r2SCAN meta-GGA gives Ti2NbRh5 (space group Pbam) an absorption cross section per unit volume of a small sphere in water from 400 to 700 nm of 7.7 μm²/μm³ and an absorption cross section per unit volume of a small sphere in water from 700 to 1350 nm of 3.4 μm²/μm³.

r2SCAN meta-GGA predicts that NiIr (space group R-3m) has an absorption cross section per unit volume of a small sphere in water from 400 to 700 nm of 9.1 μm²/μm³ and an absorption cross section per unit volume of a small sphere in water from 700 to 1350 nm of 2.0 μm²/μm³.

r2SCAN meta-GGA gives MnFe4IrSi2 (space group P-4m2) an absorption cross section per unit volume of a small sphere in water from 400 to 700 nm of 15 μm²/μm³ and an absorption cross section per unit volume of a small sphere in water from 700 to 1350 nm of 5.7 μm²/μm³.

r2SCAN meta-GGA predicts that CaAu2Zn2In (space group P-3m1) has an absorption cross section per unit volume of a small sphere in water from 400 to 700 nm of 16 μm²/μm³ and an absorption cross section per unit volume of a small sphere in water from 700 to 1350 nm of 4.3 μm²/μm³.

r2SCAN meta-GGA predicts that CaPdSi (space group Imm2) has an absorption cross section per unit volume of a small sphere in water from 400 to 700 nm of 19 μm²/μm³ and an absorption cross section per unit volume of a small sphere in water from 700 to 1350 nm of 7.3 μm²/μm³.

r2SCAN meta-GGA predicts that Ba2AuIn (space group P4/mmm) has an absorption cross section per unit volume of a small sphere in water from 400 to 700 nm of 36 μm²/μm³ and an absorption cross section per unit volume of a small sphere in water from 700 to 1350 nm of 7.7 μm²/μm³.

r2SCAN+rVV10 predicts that Ag2Te3 (space group R-3m) has an absorption cross section per unit volume of a small sphere in water from 400 to 700 nm of 23 μm²/μm³ and an absorption cross section per unit volume of a small sphere in water from 700 to 1350 nm of 2.7 μm²/μm³.

r2SCAN meta-GGA gives Pd2AgGa8 (space group C2/m) an absorption cross section per unit volume of a small sphere in water from 400 to 700 nm of 9.1 μm²/μm³ and an absorption cross section per unit volume of a small sphere in water from 700 to 1350 nm of 2.5 μm²/μm³.

r2SCAN meta-GGA gives ScTa3Ru4 (space group Pmmm) an absorption cross section per unit volume of a small sphere in water from 400 to 700 nm of 8.0 μm²/μm³ and an absorption cross section per unit volume of a small sphere in water from 700 to 1350 nm of 5.8 μm²/μm³.

r2SCAN meta-GGA predicts that CaLa2Cu3 (space group P4/mmm) has an absorption cross section per unit volume of a small sphere in water from 400 to 700 nm of 25 μm²/μm³ and an absorption cross section per unit volume of a small sphere in water from 700 to 1350 nm of 7.4 μm²/μm³.

r2SCAN meta-GGA predicts that Ba2Pd6PtGe (space group C2/m) has an absorption cross section per unit volume of a small sphere in water from 400 to 700 nm of 16 μm²/μm³ and an absorption cross section per unit volume of a small sphere in water from 700 to 1350 nm of 5.2 μm²/μm³.

r2SCAN meta-GGA gives Ni2TaSn (space group P6_3/mmc) an absorption cross section per unit volume of a small sphere in water from 400 to 700 nm of 8.9 μm²/μm³ and an absorption cross section per unit volume of a small sphere in water from 700 to 1350 nm of 3.8 μm²/μm³.

r2SCAN meta-GGA predicts that Sc8Te (space group I4/mmm) has an absorption cross section per unit volume of a small sphere in water from 400 to 700 nm of 22 μm²/μm³ and an absorption cross section per unit volume of a small sphere in water from 700 to 1350 nm of 6.7 μm²/μm³.

r2SCAN meta-GGA predicts that Ca5PdPt4 (space group P4/mmm) has an absorption cross section per unit volume of a small sphere in water from 400 to 700 nm of 31 μm²/μm³ and an absorption cross section per unit volume of a small sphere in water from 700 to 1350 nm of 3.1 μm²/μm³.

r2SCAN meta-GGA predicts that Sr2CuAg4Al5 (space group Amm2) has an absorption cross section per unit volume of a small sphere in water from 400 to 700 nm of 15 μm²/μm³ and an absorption cross section per unit volume of a small sphere in water from 700 to 1350 nm of 5.2 μm²/μm³.

r2SCAN meta-GGA predicts that LaRu2AlC (space group Cmcm) has an absorption cross section per unit volume of a small sphere in water from 400 to 700 nm of 16 μm²/μm³ and an absorption cross section per unit volume of a small sphere in water from 700 to 1350 nm of 5.8 μm²/μm³.